DFT results

formula; system; functional; remark; result
α-cristobalite SiO2(101) with 4.9 single silanols per nm²; "band of the antisymmetric C-H stretch of CH2 bonded to two C (mixed with the antisymmetric C-H stretch of CH2 bonded to C and Si; one mode per cell) at the reacting site after the step O-H* + Si(nPr)Cl3 → O-Si(nPr)Cl2* + HCl, 1.6 nm² cell"; r2SCAN+rVV10; "such values missed their lab check in r2SCAN+rVV10; the product may have lower forms"; "harmonic wavenumber 3059 cm-1; anharmonic wavenumber (Morse estimate) 2929 cm-1; harmonic wavenumber with D in place of H 2266 cm-1"
clean Si(001)-2×1; band of the antisymmetric Si-H stretch of SiH2 bonded to C and Ge (one mode per cell) at the reacting site after the step SiH3CH3(g) → SiH2CH3* + H* (at neighbouring atoms of two dimers in one row (bare Ge and bare Ge)), 2.4 nm² cell; PBEsol; the product may have lower forms; harmonic wavenumber 2150 cm-1
(0001)-oriented β-Si3N4 with 6.0 NH2 and 6.0 NH surface species per nm²; "band of the antisymmetric N-H stretch of weakly hydrogen-bonded NH2 bonded to Si (4 modes per cell) at the reacting site before the step N-MoF5* + N2H4 → N-MoF4(NHNH2)* + HF (earlier: MoF6 binds at N-H and loses F as HF; one surface proton had also moved), 1.5 nm² cell"; rev-vdW-DF2; such values missed their lab check in r2SCAN+rVV10; harmonic wavenumber (intensity-weighted mean) 3506 cm-1
m-hafnia; Si replacing Hf complexed with Si replacing Hf (Si_Hf–Si_Hf), charge 0, C1 symmetry, local vibrational mode: the 2nd highest of 2, mainly a stretch of O-Si; PBEsol at r2SCAN's lattice; "its lab check passed, but had no case like this; may lie within the host's longitudinal optical band"; harmonic wavenumber 834 cm-1